## LiN3 [C2/m, monoclinic]
r2SCAN results
heat of formation: -0.16 eV atom⁻¹
lab value: formation enthalpy = 10.8 kJ/mol (298 K)

## InMn2AgTe4 [I-42m, tetragonal]
r2SCAN+rVV10 results
heat of formation: -0.43 eV atom⁻¹

## VZr11O24 [P1, triclinic]
r2SCAN+U results
heat of formation: -3.71 eV atom⁻¹

## AgLaSe2 [P21/c, monoclinic]
r2SCAN+rVV10 results
heat of formation: -1.53 eV atom⁻¹

## Tl3TaS4 [I-43m]
r2SCAN+rVV10 results
heat of formation: -0.79 eV atom⁻¹

## Hg2CdTe2S [Cmc21]
r2SCAN+rVV10 results
heat of formation: -0.31 eV atom⁻¹

## YbHCl [P4/nmm, tetragonal]
r2SCAN results
heat of formation: -1.70 eV atom⁻¹

## MgHg4S5 [P3m1]
r2SCAN+rVV10 results
heat of formation: -0.48 eV atom⁻¹

## PtNiSi2 [P21/m, monoclinic]
r2SCAN results
heat of formation: -0.59 eV atom⁻¹

## NbSmNaKO5 [P4/nmm, tetragonal]
r2SCAN results
heat of formation: -2.92 eV atom⁻¹

## Th2SbN2 [I4/mmm, tetragonal]
r2SCAN results
heat of formation: -1.75 eV atom⁻¹

## SbS [P-3m1, trigonal]
r2SCAN+rVV10 results
heat of formation: -0.19 eV atom⁻¹